formula & symmetry & case & experiment & method & remark & result \\
\hline
Fe2CoAlC & P4/mmm & at 1.5 GPa & - & MACE-MPA-0 (machine-learned potential) & - & atomic volume 10.4 A^3/atom \\
RhPt5Ru4 & P4/mmm & - & - & HSE & doubtful & DOS within ~0.2 eV of E_F 1.011 states/eV per atom \\
ordered Sn0.5Ge0.5Se0.5Te0.5 & R3m & - & - & GGA-PBEsol & - & wavenumber of the lowest-lying optical phonon at the Brillouin zone centre (negative if imaginary) 68.53 cm-1 \\
SrPdSb2O6 & R3 & - & - & GGA-PBEsol & - & wavenumber of the lowest-lying optical phonon at the Brillouin zone centre (negative if imaginary) 90.50 cm-1 \\
ScInGaAlS6 & R3 & - & - & r²SCAN & - & formation enthalpy -1.13 eV atom⁻¹ \\
wurtzite-stannite Cu2ZnSiSe4 & - & at 1.5 GPa & - & r²SCAN & - & maximum first-shell bond length around zinc 2.477 angstrom; relative volume change -2.013 % \\
Ta2Co & I4/mcm & - & - & SevenNet-0 (machine-learned potential) & - & stiffness matrix element C44 38.03 GPa; Poisson's ratio ν_H in the Hill approximation 0.421; polycrystalline longitudinal sound velocity 4.362 km s⁻¹; v_t (polycrystal) 1.607 km s⁻¹; Debye temperature from elastic wave velocities 217.3 K \\
IrIn2BiO8 & Cmmm & +1.6% isotropic strain within the (001) plane & - & r²SCAN & - & a 6.854 angstrom; length of lattice vector b 7.038 angstrom; c-axis lattice parameter 6.493 angstrom; volumetric mass density 8.046 g/cc; mean distance to the closest neighbouring atom 2.027 angstrom; shortest In–neighbor distance in the first coordination shell 2.123 angstrom \\
NpN & P63/mmc & - & NpN (Fm-3m): formation enthalpy = -305 kJ/mol (298.15 K, assessed value, from vaporisation data near 2000 K, vapour pressure measurements) & r²SCAN & doubtful & formation enthalpy -1.34 eV atom⁻¹ \\
NaFeP & P4/nmm & at 1.5 GPa & - & vdW-DF-cx & - & theoretical energy gap 0.00 eV \\
Y2W & I4/mmm & at 4 GPa & - & GGA-PBEsol & doubtful: it relaxed to a cell whose proportions differ from the given one's by over 8% & DOS within ~0.2 eV of E_F 1.406 states/eV per atom; average electron speed at the Fermi level 3.360 10⁵ m/s \\
TiNi5 & C2/m & - & - & GGA-PBEsol & - & DOS within ~0.2 eV of E_F 1.050 states/eV per atom \\